Computed values

Formula; Method; Remark; Result
one Sb atom on free-standing monolayer 1H-WS2 with two neighbouring empty S columns; HSE06+rVV10 on r2SCAN+rVV10 geometries; not checked against measurements; barrier to pass through the sheet from where it lands 3.41 eV
one Cu atom on free-standing monolayer 1H-MoSe2 with two neighbouring empty Se columns; HSE06+rVV10 on r2SCAN+rVV10 geometries; "not checked against measurements; leaving the opening costs more"; barrier to pass through the sheet from where it lands 1.46 eV
Sn adatom on suspended single-layer 1H-MoS2 with a single Nb_Mo substitution; rev-vdW-DF2 on r2SCAN+rVV10 geometries; not checked against measurements; barrier to pass through the sheet from where it lands 6.75 eV
one Bi atom on free-standing monolayer 1T-PtS2 with one S vacancy in the upper face; RPBE on r2SCAN+rVV10 geometries; "not checked against measurements; may not be converged"; "barrier to pass through the sheet from where it lands (from above) 2.70 eV; barrier to pass through the sheet from where it lands (from below) 1.40 eV"
lone niobium atom on a free-standing one-layer 1H-MoSe2 membrane with a small pore of two neighbouring missing Se columns; HSE06+rVV10 on r2SCAN+rVV10 geometries; "not checked against measurements; a trap on the path costs more to leave; leaving the opening costs more"; barrier to pass through the sheet from where it lands 0.52 eV
one Ca atom on free-standing graphene with a divacancy whose 4 rim atoms are replaced by O; r2SCAN+rVV10; not checked against measurements; barrier to pass through the sheet from where it lands 1.76 eV
lone W atom on unsupported monolayer 1H-MoS2 with one S vacancy on the upper face, under 4% in-plane biaxial tension; HSE06+rVV10 on r2SCAN+rVV10 geometries; not checked against measurements; "barrier to pass through the sheet from where it lands (from above) 2.13 eV; barrier to pass through the sheet from where it lands (from below) 2.13 eV"
one cobalt atom on free-standing graphene with a six-atom hole (one ring) whose 6 rim atoms are replaced by oxygen; r2SCAN+rVV10; "not checked against measurements; assumes that the spin changes freely"; barrier to pass through the sheet from where it lands 1.19 eV
single Sb atom on freestanding monolayer 1H-TaS2 with an O_S substitutional defect in the upper face; rev-vdW-DF2; not checked against measurements; "barrier to pass through the sheet from where it lands (from above) 4.37 eV; barrier to pass through the sheet from where it lands (from below) 4.49 eV"
one Bi atom on free-standing monolayer 1H-NbS2 with two S vacancies, one in each face and as close as they can be; RPBE on rev-vdW-DF2 geometries; not checked against measurements; barrier to pass through the sheet from where it lands 2.37 eV
one Hf adatom on a free-standing one-layer h-BN sheet with a single B vacancy whose 3 rim atoms are O in place of the host atoms; rev-vdW-DF2 on r2SCAN+rVV10 geometries; not checked against measurements; barrier to pass through the sheet from where it lands 2.10 eV
Au/1H-WS2 monolayer with one upper-face S monovacancy (one Au atom, no substrate); RPBE on r2SCAN+rVV10 geometries; not checked against measurements; "barrier to pass through the sheet from where it lands (from above) 6.85 eV; barrier to pass through the sheet from where it lands (from below) 5.57 eV"